Ba3CaFe2O9 (space group P-3m1)
functional: vdW-DF-C09
largest atomic spin magnetic moment: 2.241 μB

trigonal BaOsTeO6 (space group #149)
functional: rSCAN
largest atomic spin magnetic moment: 1.557 μB

rhombohedral RuTlF6 (space group #166), (11-20) face, 11.5-Å-thick slab
functional: optPBE-vdW
largest atomic spin magnetic moment: 2.067 μB

cubic Sr6TiO8 (space group #225), Sr-site K, substitution level 1/12
functional: r2SCAN
largest atomic spin magnetic moment: 0.202 μB